First-principles data

formula & symmetry & case & functional & remark & p-orbital spin population in the atom's PAW sphere [electrons] \\
\hline
β-Si$_{3}$N$_{4}$ & - & Sb$_{\mathrm{N}}$, charge -1, spin 1/2, on the N site with 3 Si at a mean 1.74 Å, about Cs symmetry, nucleus: N with 3 Si at 1.68 to 1.83 Å, 1.83 Å from the atom with the most spin, mean of 2 alike & HSE06 & this charge is never the stable one & 0.046 \\
AlN & - & As$_{\mathrm{N}}$, charge +2, spin 1, about Cs symmetry, nucleus: N with 4 Al at 1.85 to 1.90 Å, 3.02 Å from the atom with the most spin & HSE06 & - & 0.052 \\
bixbyite In$_{2}$O$_{3}$ & Ia$\bar{3}$, cubic & Mg$_{\mathrm{In}}$-V$_{\mathrm{In}}$ associate, charge -1, spin 1/2, on the In site with 6 O at a mean 2.18 Å and the In site with 6 O at a mean 2.19 Å, about C1 symmetry, nucleus: O with 1 O at 1.31 Å and 2 In at 2.42 to 2.49 Å, 1.31 Å from the atom with the most spin & HSE06 & - & 0.369 \\
quartz-type GeO$_{2}$ & - & F$_{\mathrm{O}}$, charge 0, spin 1/2, about C1 symmetry, nucleus: O with 2 Ge at 1.74 to 1.77 Å, 1.77 Å from the atom with the most spin & HSE06 & this charge is never the stable one & 0.097 \\
monoclinic HfO2 & P21/c & interstitial Ti, charge +1, spin 1/2, about Ci symmetry, nucleus: O with 4 Hf at 2.15 to 2.29 Å, 3.13 Å from the atom with the most spin, mean of 2 alike & HSE06 & - & 0.013 \\
rutile (TiO$_{2}$) & - & Al$_{\mathrm{Ti}}$, charge +1, spin 1, about Cs symmetry, nucleus: O with 3 Ti at 1.95 to 1.96 Å, 2.73 Å from the atom with the most spin, mean of 4 alike & HSE06 & - & 0.018 \\
alpha-quartz SiO$_{2}$ & - & F$_{\mathrm{i}}$-H$_{\mathrm{i}}$ associate, charge -1, spin 1/2, about C1 symmetry, nucleus: O with 2 Si at 1.60 to 1.62 Å, 2.57 Å from the atom with the most spin, the lower in isotropic coupling's size of 2 such & HSE06 & this charge is never the stable one & 0.009 \\
BN & F-43m & interstitial B, charge +2, spin 1/2, about C3v symmetry, nucleus: N with 4 B at 1.50 to 1.59 Å, 2.49 Å from the atom with the most spin, mean of 3 alike & HSE06 & this charge is never the stable one & 0.012 \\
β-Ga$_{2}$O$_{3}$ & - & V$_{\mathrm{O}}$, charge +1, spin 1/2, on the O site with 3 Ga at a mean 1.91 Å, about Cs symmetry, nucleus: O with 4 Ga at 1.87 to 2.07 Å, 1.87 Å from the atom with the most spin & HSE06 & this charge is never the stable one & 0.028 \\
α-Al2O3 & R-3c & vacancy of Al next to interstitial H, charge 0, spin 1, about C1 symmetry, nucleus: O with 3 Al at 1.80 to 1.88 Å, 2.8 Å from the atom with the most spin & HSE06 & the ground state is unsure & 0.045 \\
hafnon (HfSiO$_{4}$) & - & N$_{\mathrm{O}}$, charge +2, spin 1/2, about C1 symmetry, nucleus: O with 1 Si at 1.60 Å and 2 Hf at 2.14 to 2.31 Å, 2.8 Å from the atom with the most spin & HSE06 & a lower, rearranged state exists & 0.022 \\
ZnGaInO$_{4}$ & P2/m, monoclinic & Fe$_{\mathrm{Ga}}$, Ga and Zn ordered in rows, charge +1, spin 2, about Cs symmetry, nucleus: O with 1 Fe at 1.81 Å and 3 In at 2.33 to 2.34 Å, 1.81 Å from the atom with the most spin & HSE06 & - & -0.016 \\
hexagonal La$_{2}$O$_{3}$ & P$\bar{3}$m1, trigonal & V$_{\mathrm{O}}$, charge -2, spin 1, on the O site with 4 La at a mean 2.39 Å, about C3v symmetry, nucleus: O with 4 La at 2.35 to 2.48 Å, 7.78 Å from the atom with the most spin & HSE06 & - & -0.001 \\
ordered Hf$_{0.5}$Zr$_{0.5}$O$_{2}$ & Pc, monoclinic & V$_{\mathrm{O}}$-V$_{\mathrm{Zr}}$ associate, polar orthorhombic phase, Hf and Zr in alternate (001) planes, charge -1, spin 1/2, on the O site with 1 Hf and 2 Zr at a mean 2.11 Å, about C1 symmetry, nucleus: O with 2 Hf at 2.09 Å, 1 O at 2.21 Å and 1 Zr at 2.73 Å, with the most spin & HSE06 & this charge is never the stable one & 0.586 \\
Si$_{2}$N$_{2}$O & Cmc2$_{1}$, orthorhombic & F$_{\mathrm{O}}$-V$_{\mathrm{Si}}$ associate, charge -2, spin 1/2, about C1 symmetry, nucleus: N with 2 Si at 1.68 Å, with the most spin & HSE06 & - & 0.507 \\